Calculated properties

CrNbCN (space group R3m), (11-20) surface, 9.2 Å film by DFT (PBEsol) → mean nearest-neighbour (NN) spacing 1.941 angstrom, distance between the top and bottom atomic planes of the slab 7.655 angstrom, minimum distance between any two atoms 1.761 angstrom
TiNb (space group No. 123), (110)-oriented surface, 12.1 Å slab by DFT (r2SCAN) → mean nearest-neighbour (NN) spacing 2.761 angstrom, distance between the top and bottom atomic planes of the slab 9.782 angstrom, minimum distance between any two atoms 2.713 angstrom
NbMnAs (space group No. 189), (10-10)-oriented surface, 11.1 Å slab by DFT (PBEsol) (remark: not the ground state; doubtful) → mean nearest-neighbour (NN) spacing 2.475 angstrom, distance between the top and bottom atomic planes of the slab 9.633 angstrom, minimum distance between any two atoms 2.367 angstrom
ZrPtSi (space group No. 189), (10-10)-oriented surface, 15.1 Å slab by DFT (r2SCAN) → mean nearest-neighbour (NN) spacing 2.554 angstrom, distance between the top and bottom atomic planes of the slab 13.72 angstrom, minimum distance between any two atoms 2.360 angstrom
Hf3NiGe2 (space group No. 62), (100)-oriented surface, 5.3 Å slab by DFT (r2SCAN) → mean nearest-neighbour (NN) spacing 2.529 angstrom, distance between the top and bottom atomic planes of the slab 5.334 angstrom, minimum distance between any two atoms 2.387 angstrom
BaMgY2O5 (space group No. 71), (100)-oriented surface, 7.5 Å slab by hybrid DFT (HSE06) → mean nearest-neighbour (NN) spacing 2.179 angstrom, distance between the top and bottom atomic planes of the slab 6.169 angstrom, minimum distance between any two atoms 1.919 angstrom
NbPt6Ni2 (space group No. 12), (100)-oriented surface, 11.0 Å slab by DFT (r2SCAN) → mean nearest-neighbour (NN) spacing 2.606 angstrom, distance between the top and bottom atomic planes of the slab 9.897 angstrom, minimum distance between any two atoms 2.522 angstrom
CsPbTlBr6 (space group No. 149), (11-20)-oriented surface, 3.8 Å slab by DFT (r2SCAN) → mean nearest-neighbour (NN) spacing 2.754 angstrom, distance between the top and bottom atomic planes of the slab 3.756 angstrom, minimum distance between any two atoms 2.580 angstrom
YFe4Si2 (space group No. 136), (100)-oriented surface, 3.5 Å slab by DFT (PBEsol) → mean nearest-neighbour (NN) spacing 2.290 angstrom, distance between the top and bottom atomic planes of the slab 2.876 angstrom, minimum distance between any two atoms 2.162 angstrom
Y4HfRh5 (space group No. 123), (110)-oriented surface, 7.0 Å slab by DFT (r2SCAN) → mean nearest-neighbour (NN) spacing 2.809 angstrom, distance between the top and bottom atomic planes of the slab 5.065 angstrom, minimum distance between any two atoms 2.618 angstrom
MgSc2Au4In, (11-20)-oriented slab, roughly 12 Å in thickness, a {110} face of the cubic parent, outermost indium substituted with tin by DFT (PBEsol) → mean nearest-neighbour (NN) spacing 2.808 angstrom, thickness t measured between outermost atomic centres 9.641 angstrom, distance from a substituent to the closest unsubstituted atom of the slab 2.965 angstrom
Ag9Cu (space group No. 123), (101)-oriented surface, 11.3 Å slab by DFT (r2SCAN) → mean nearest-neighbour (NN) spacing 2.784 angstrom, distance between the top and bottom atomic planes of the slab 10.73 angstrom, minimum distance between any two atoms 2.612 angstrom
ordered W0.5Mo0.5Ge2 (space group No. 65), (010)-oriented surface, 16.4 Å slab by DFT (r2SCAN) → mean nearest-neighbour (NN) spacing 2.656 angstrom, distance between the top and bottom atomic planes of the slab 14.95 angstrom, minimum distance between any two atoms 2.630 angstrom
SrPdNiGa5 (space group No. 44), (100)-oriented surface, 10.0 Å slab by DFT (r2SCAN) → mean nearest-neighbour (NN) spacing 2.498 angstrom, distance between the top and bottom atomic planes of the slab 8.682 angstrom, minimum distance between any two atoms 2.259 angstrom
InGa4PAs4 (space group Imm2), (010) surface, 8.1 Å film by DFT (r2SCAN) → mean nearest-neighbour (NN) spacing 2.432 angstrom, distance between the top and bottom atomic planes of the slab 6.848 angstrom, minimum distance between any two atoms 2.330 angstrom
gamma-Ni, (110)-oriented surface, 12.2 Å slab by DFT (PBEsol) → mean nearest-neighbour (NN) spacing 2.398 angstrom, distance between the top and bottom atomic planes of the slab 10.83 angstrom, minimum distance between any two atoms 2.362 angstrom
LaAuAs (space group P63/mmc), (11-20) surface, 4.4 Å film by DFT (PBEsol) → mean nearest-neighbour (NN) spacing 2.798 angstrom, distance between the top and bottom atomic planes of the slab 2.630 angstrom, minimum distance between any two atoms 2.656 angstrom
AgMnSe2 (space group No. 164), (11-20)-oriented surface, 7.5 Å slab by DFT (r2SCAN) → mean nearest-neighbour (NN) spacing 2.513 angstrom, distance between the top and bottom atomic planes of the slab 6.233 angstrom, minimum distance between any two atoms 2.433 angstrom
PdAu2In6 (space group No. 71), (001)-oriented surface, 6.9 Å slab by DFT (r2SCAN) → mean nearest-neighbour (NN) spacing 2.801 angstrom, distance between the top and bottom atomic planes of the slab 4.668 angstrom, minimum distance between any two atoms 2.775 angstrom
CoNi4 (space group No. 87), (001)-oriented surface, 5.2 Å slab by DFT (r2SCAN) → mean nearest-neighbour (NN) spacing 2.423 angstrom, distance between the top and bottom atomic planes of the slab 3.487 angstrom, minimum distance between any two atoms 2.417 angstrom
AgSbSe (space group No. 62), (010)-oriented surface, 8.6 Å slab by DFT (r2SCAN) → mean nearest-neighbour (NN) spacing 2.577 angstrom, distance between the top and bottom atomic planes of the slab 6.668 angstrom, minimum distance between any two atoms 2.546 angstrom
Pt8Pd, (110)-oriented slab, roughly 12 Å in thickness, a {100} face of the cubic parent, outermost platinum substituted with nickel by DFT (PBEsol) → mean nearest-neighbour (NN) spacing 2.591 angstrom, thickness t measured between outermost atomic centres 9.111 angstrom, distance from a substituent to the closest unsubstituted atom of the slab 2.498 angstrom
PtPd2Ge4 (space group No. 166), (10-11)-oriented surface, 13.5 Å slab by DFT (r2SCAN) → mean nearest-neighbour (NN) spacing 2.512 angstrom, distance between the top and bottom atomic planes of the slab 11.96 angstrom, minimum distance between any two atoms 2.457 angstrom
Zr2S3 (space group No. 12), (010)-oriented surface, 16.1 Å slab by DFT (r2SCAN) → mean nearest-neighbour (NN) spacing 2.516 angstrom, distance between the top and bottom atomic planes of the slab 14.64 angstrom, minimum distance between any two atoms 2.452 angstrom
RuB (space group No. 194), (10-10)-oriented surface, 12.3 Å slab by DFT (r2SCAN) → mean nearest-neighbour (NN) spacing 2.130 angstrom, distance between the top and bottom atomic planes of the slab 11.04 angstrom, minimum distance between any two atoms 2.079 angstrom
ordered Hf0.5Zr0.5SSe (space group No. 12), freestanding sheet, 5-layer-thick film by r2SCAN+D3(BJ) → mean nearest-neighbour (NN) spacing 2.584 angstrom, thickness t measured between outermost atomic centres 27.47 angstrom, average layer-to-layer distance 6.073 angstrom
Ir2CuO6 (space group No. 136), (100)-oriented surface, 4.5 Å slab by DFT (r2SCAN) → mean nearest-neighbour (NN) spacing 1.880 angstrom, distance between the top and bottom atomic planes of the slab 4.235 angstrom, minimum distance between any two atoms 1.829 angstrom
Zr3InC (space group No. 12), (110)-oriented surface, 8.4 Å slab by DFT (r2SCAN) → mean nearest-neighbour (NN) spacing 2.381 angstrom, distance between the top and bottom atomic planes of the slab 7.476 angstrom, minimum distance between any two atoms 2.203 angstrom
Mg3IrCu (space group No. 63), (001)-oriented surface, 8.9 Å slab by DFT (r2SCAN) → mean nearest-neighbour (NN) spacing 2.609 angstrom, distance between the top and bottom atomic planes of the slab 7.436 angstrom, minimum distance between any two atoms 2.564 angstrom
NaMgCuF6 (space group No. 149), (11-20)-oriented surface, 7.7 Å slab by hybrid DFT (HSE06) (remark: doubtful: the run may have ended in a false, metastable or unconverged electronic or spin state) → mean nearest-neighbour (NN) spacing 1.874 angstrom, minimum distance between any two atoms 1.741 angstrom
AgCu2Al (space group No. 99), (110)-oriented surface, 6.5 Å slab by DFT (r2SCAN) → mean nearest-neighbour (NN) spacing 2.528 angstrom, distance between the top and bottom atomic planes of the slab 4.498 angstrom, minimum distance between any two atoms 2.447 angstrom
ordered Ba0.5Sr0.5MgBi2 (space group No. 107), (100)-oriented surface, 4.6 Å slab by DFT (PBEsol) → mean nearest-neighbour (NN) spacing 3.038 angstrom, distance between the top and bottom atomic planes of the slab 7.373 angstrom, minimum distance between any two atoms 2.822 angstrom